Calculated properties

BaCdCu2O4 [No. 65]; PBEsol+SOC (remark: doubtful: it includes the strain energy of another functional's geometry); mixing energy relative to BaCu3O4 and BaCd3O4 in the Cmmm structure: 58.71 meV/atom